First-principles data

Formula  Space group  Functional  Result
ordered KIn$_{0.5}$Ga$_{0.5}$O$_2$  I-4  r²SCAN  average QTAIM charge of K 0.84 e; average QTAIM charge of In 1.81 e; average QTAIM charge of Ga 1.89 e; average QTAIM charge of O -1.35 e
KBa$_2$ReO$_6$  P2$_1$/c  r²SCAN shifted to the HSE06 gap  long-wavelength index of refraction 2.08; ion-clamped dielectric constant 4.34; RI at 589 nm 2.17; birefringence Δn at long wavelengths 0.020; birefringence Δn at 589 nm 0.023; V-number 16
Cs$_3$Fe$_2$Cl$_9$  P-3m1  r²SCAN+U+rVV10  Cs 5p PDOS per atom integrated over occupied states 6.0; centroid of the occupied Cs 5p PDOS (E$_{VBM}$ = 0) -5.64 eV; Fe 3d PDOS per atom integrated over occupied states 5.8; centroid of the occupied Fe 3d PDOS (E$_{VBM}$ = 0) -5.66 eV; Cl 3p PDOS per atom integrated over occupied states 5.6; centroid of the occupied Cl 3p PDOS (E$_{VBM}$ = 0) -1.32 eV
BaZnSb$_2$  Pnma  r²SCAN+rVV10  ε$_2$^inter(0.5 eV) 22; ε$_2$^inter(0.75 eV) 20; ε$_2$^inter(1 eV) 13; ε$_2$^inter(1.25 eV) 10; ε$_2$^inter(1.5 eV) 12; ε$_2$^inter(2 eV) 11